## niobium indium carbide MAX phase, neutral niobium antisite on the indium site, 32-atom cell, from the pure elements
PBE results
defect formation enthalpy ΔH_f: 0.67 eV

## InAlB4N6 [Cm], neutral B vacancy (site 4 of 4), 36-atom cell, from the pure elements
SevenNet-0 (machine-learned potential) results
defect formation enthalpy ΔH_f: 5.90 eV